Computed values

HSE run on Ca4GeSi (R-3m), (0001) surface, ending in Ca over Ge, from the bulk band edges finished: E_vac − E_CBM = 2.1 eV
r²SCAN run on monoclinic KAuS2O8 (C2/c), (110) slab, terminated by K over 2 O, from the bulk band edges finished: E_vac − E_CBM = 5.0 eV
r²SCAN run on orthorhombic Cd2SiO4 (Fddd), (111) slab, terminated by Cd over O, from the bulk band edges finished: E_vac − E_CBM = 3.5 eV
r²SCAN run on ScAlO3 perovskite (Pnma), (001) surface, ending in 2 O over O, from the bulk band edges finished: E_vac − E_CBM = 1.8 eV
r²SCAN run on monoclinic TiUBaO6 (P21/c), (100) slab, terminated by Ba over O, from the bulk band edges finished: E_vac − E_CBM = 1.7 eV
r²SCAN run on Sr2Ge3O8 (C2/m), (31-1) surface, ending in O over O and Ge, from the bulk band edges finished: E_vac − E_CBM = 3.0 eV
HSE run on tetragonal ZnMg3O4 (P4/mmm), (111) slab, terminated by MgO over MgO and MgO, from the bulk band edges finished: E_vac − E_CBM = 0.9 eV
HSE run on CaGeO3 wollastonite (P-1), (01-1) surface, ending in O over O and O, from the bulk band edges finished: E_vac − E_CBM = 2.9 eV
r²SCAN run on orthorhombic VGaO4 (Cmcm), (011) slab, terminated by 3 O over O, from the bulk band edges finished: E_vac − E_CBM = 5.1 eV
r²SCAN run on monoclinic Ca5SrO6 (C2/m), (111) slab, terminated by Ca2O2 over Ca2O2, from the bulk band edges finished: E_vac − E_CBM = 0.4 eV
r²SCAN run on tetragonal GaInAg2S4 (I-4), (110) slab, terminated by AgGaS2 over S, from the bulk band edges finished: E_vac − E_CBM = 4.9 eV
HSE run on YPtSb (F-43m), (311) surface, ending in half a plane of Y over Pt, from the bulk band edges finished: E_vac − E_CBM = 2.6 eV
r²SCAN run on cubic Zn3CdS4 (P-43m), (110) slab, terminated by CdZnS2 over S, from the bulk band edges finished: E_vac − E_CBM = 3.9 eV
r2SCAN+U run on orthorhombic Mn3SiO4F2 (Pnma), (210) slab, terminated by Mn over F (out of OF), O (out of OF) and MnSiO2, from the bulk band edges finished: E_vac − E_CBM = 2.1 eV
HSE run on triclinic CoBaP2O7 (P-1), (100) slab, terminated by O over O and BaCoO, from the bulk band edges finished: E_vac − E_CBM = 2.3 eV
HSE run on ZnAl2Se3S (P1), (001) surface, ending in half a plane of Al over 2 Se, from the bulk band edges finished: E_vac − E_CBM = 3.5 eV
r2SCAN+rVV10 run on trigonal AlGeTe3 (P-31m), (0001) slab, terminated by 3 Te over Ge, from the bulk band edges finished: E_vac − E_CBM = 4.2 eV
r2SCAN+U run on triclinic Zn3V4P6O24 (P-1), (01-1) slab, terminated by O over Zn, O, 2 O, P, VO2, PO, 2 O, V, PO2, ZnO and O, from the bulk band edges finished: E_vac − E_CBM = 5.5 eV
HSE run on Zn2WO4 (C2/c), (110) surface, ending in Zn over O, from the bulk band edges finished: E_vac − E_CBM = 2.4 eV
HSE run on TlFe2S3 (P21/m), (10-1) surface, ending in Tl over S, from the bulk band edges finished: E_vac − E_CBM = 3.8 eV
HSE run on monoclinic Sr5SeS4 (C2/m), (31-2) slab, terminated by Sr5SeS4 over Sr5SeS4, from the bulk band edges finished: E_vac − E_CBM = 1.8 eV
r²SCAN run on KMgP (P4/nmm), (103) surface, ending in KP over Mg, from the bulk band edges finished: E_vac − E_CBM = 1.0 eV
r²SCAN run on tetragonal SnCoCu2Se4 (I-42m), (112) slab, terminated by 0.5 Se (out of 3 Se) over Cu2CoSn, from the bulk band edges finished: E_vac − E_CBM = 4.5 eV
r2SCAN+U run on Gd2V2O7 (C2), (001) surface, ending in O over V, from the bulk band edges finished: E_vac − E_CBM = 6.0 eV
HSE run on orthorhombic SnAg2TeS2 (Imm2), (010) slab, terminated by Ag over S, from the bulk band edges finished: E_vac − E_CBM = 4.7 eV
HSE run on triclinic MgS2O7 (P-1), (010) slab, terminated by half a layer of Mg over O, from the bulk band edges finished: E_vac − E_CBM = 2.1 eV
HSE run on tetragonal spinel Cr2CuO4, (110) slab, terminated by 2 O over 2 Cr, from the bulk band edges finished: E_vac − E_CBM = 4.1 eV
HSE run on monoclinic Mg(ClO4)2·2H2O (C2/m), (100) slab, terminated by O over O and 2 H, from the bulk band edges finished: E_vac − E_CBM = 1.5 eV
r²SCAN run on rhombohedral Y2C3N6 (R-3c), (01-12) slab, terminated by N over C, from the bulk band edges finished: E_vac − E_CBM = 2.1 eV
HSE run on Ba2CaSeO6 (Fm-3m), (100) surface, ending in O over 2 Ba, from the bulk band edges finished: E_vac − E_CBM = 0.7 eV
HSE run on LiCuVO4 (Imma), (121) surface, ending in O over half a plane of Li and 3 O, from the bulk band edges finished: E_vac − E_CBM = 4.5 eV
r²SCAN run on monoclinic RhSi3P3 (P21), (100) slab, terminated by Si2P over P, from the bulk band edges finished: E_vac − E_CBM = 4.2 eV